Simulation summary

| Formula | Space group | Functional | Result |
|---|---|---|---|
| FeCo3Al2 | P4/mmm | r2SCAN+DMFT at 600 K with a fixed double counting, paramagnetic, from the conductivity under 0.5 eV | plasma energy of the conductivity under 0.5 eV by DMFT 3.38 eV |
| ZrNb2C2 | R-3m | r²SCAN | phonon-limited resistivity at 300 K along the best direction in r2SCAN 16.98 μΩ cm; ratio of the highest to the lowest resistivity by direction in r2SCAN 1.24; phonon-limited resistivity at 77 K by Ziman's formula in r2SCAN 1.54 μΩ cm; rise of the phonon-limited resistivity with temperature at 300 K in r2SCAN 0.459 % per K; Drude lifetime of the electrons at 300 K in r2SCAN 20.2 fs; plasma energy in r2SCAN 3.65 eV |
| cubic ordered GaSb0.125As0.875 | #216 | G₀W₀@r2SCAN | calculated band gap by G0W0 to which the spectrum is moved 0.97 eV; calculated band gap by G0W0 0.97 eV |
| La4SnTe3 | I4/mmm | r²SCAN | shear modulus 30 GPa; Young's modulus 75 GPa |